Calculated properties

With PBEsol on HSE06 geometries, we obtain for a substitutional aluminum impurity at the silicon site (Al_Si) in zircon-type hafnium silicate (q = 0, S = 1/2, approximate Cs symmetry) (remark: a lower, rearranged state exists) a net spin on all the Al atoms of -0.01 electrons, a net spin on all the Hf atoms of -0.03 electrons, a net spin on all the O atoms of 1.04 electrons and a net spin on all the Si atoms of -0.01 electrons.